Calculated properties

formula; system; theory; remark; segregation energy relative to a substitutional site in bulk CoSi₂ (negative = favorable segregation) [eV]
Ta_Si substitutional defect at the Σ11 (113) symmetric [11̄0]-tilt grain boundary in fluorite CoSi₂; on a Si site at a distance of 1.4 Å from the grain boundary plane, 1 solute atom per 0.94 nm² of boundary; DFT (r2SCAN); not checked against measurements; -0.38